DFT results

[MS2] HfTe2 (P-3m1, trigonal): electronic density of states near the Fermi level (within about 0.2 eV) = 0.285 states/eV per atom, Fermi-surface average of vF = 5.175 10⁵ m/s
[AM05] ordered Hf0.25Zr0.75N (R-3m, rhombohedral): calculated band gap Eg = 0.00 eV
[optB88-vdW] TaVN2 (P4/mmm, tetragonal) (remark: doubtful): Fermi-surface average of vF = 4.569 10⁵ m/s
[DFT-PBE] GeZn4O5 (R3m, rhombohedral): volume per atom = 13.1 A^3/atom
[DFT-PBE] Ge2SiN4 (P2_1/m, monoclinic), ε_biax = +3% in the (001) plane: longest Ge bond length in the first coordination shell = 1.891 Å, strain perpendicular to the (001) plane = -2.196 %
[DFT (LDA)] PbSn (R-3m, rhombohedral) (remark: without LO-TO splitting): ω_max(Γ) = 95 cm-1
[GFN1-xTB (tight binding)] PbSi4C3Ge2 (R3m, rhombohedral), at 4 GPa: electronic density of states near the Fermi level (within about 0.2 eV) = 0.159 states/eV per atom
[DFT-PBE] W2ZrN3 (P3m1, trigonal), lattice fixed to that of W2MoN3: electronic density of states near the Fermi level (within about 0.4 eV) = 0.477 states/eV per atom
[DFT-PBE] TiZr2Al (R-3m, rhombohedral): total magnetic moment per atom = 0.00 μB/atom
[PBE0] rutile (TiO2), +2.25% biaxial strain in (001), no Poisson relaxation: calculated band gap Eg = 4.02 eV; vs experimental value: unstrained TiO2 (rutile, P42/mnm): band gap = 3.0 eV (direct)
[DFT (LDA)] Cs2NiAsI (Ima2, orthorhombic): mass per unit volume = 5.017 g/cc, mean distance to the closest neighbouring atom = 2.808 Å, cell parameter a = 6.381 Å, b lattice parameter = 14.38 Å, c = 7.595 Å, avg. NN distance at the Ni site (2 neighbors) = 2.249 Å
[DFT-PBEsol] TiTaCN (Cm, monoclinic): enthalpy of formation = -1.22 eV/atom